Computed values

Q: What does DFT (r2SCAN) give for an N vacancy in a TiN(111)–a-HfO₂–TiN(111) sandwich containing 5.2 surplus O atoms per nm² (3.6 Å deep in the electrode from interface 1, site with 6 Ti nearest neighbours, areal density 8.6×10¹³ cm⁻²) (remark: one site in one model)?
A: The shortest distance across the vacancy, Ti-Ti is 3.08 Å.